DFT results

compound  space group  functional  result
LaInO3  R-3c, No. 167  DFT-r2SCAN  La-site V_zz 20.7 ×10²¹ V/m²; lanthanum electric field gradient (EFG) asymmetry parameter 0.00; magnitude of the La quadrupole coupling constant 103 MHz; La NQR frequency ν_NQR (highest line) 22.1 MHz; In-site V_zz 3.07 ×10²¹ V/m²; indium electric field gradient (EFG) asymmetry parameter 0.00
ordered Hf0.5Zr4.5Zn  P4/mmm, No. 123  DFT-r2SCAN  Hf-site V_zz -10.4 ×10²¹ V/m²; hafnium electric field gradient (EFG) asymmetry parameter 0.00; magnitude of the Hf quadrupole coupling constant 844 MHz; Hf NQR frequency ν_NQR (highest line) 181 MHz; Zn-site V_zz 0.75 ×10²¹ V/m²; zinc electric field gradient (EFG) asymmetry parameter 0.00
MgNbNi4  F-43m, No. 216  DFT-r2SCAN  Mg-site V_zz 0.00 ×10²¹ V/m²; Nb-site V_zz 0.00 ×10²¹ V/m²; Ni-site V_zz -4.01 ×10²¹ V/m²; nickel electric field gradient (EFG) asymmetry parameter 0.00; magnitude of the Ni quadrupole coupling constant 15.7 MHz; Ni NQR frequency ν_NQR (highest line) 7.86 MHz
Cs2SrHgCl6  Fm-3m, No. 225  r2SCAN+rVV10  Cs-site V_zz 0.00 ×10²¹ V/m²; Sr-site V_zz 0.00 ×10²¹ V/m²; Hg-site V_zz 0.00 ×10²¹ V/m²; Cl-site V_zz 8.41 ×10²¹ V/m²; chlorine electric field gradient (EFG) asymmetry parameter 0.00; magnitude of the Cl quadrupole coupling constant 16.6 MHz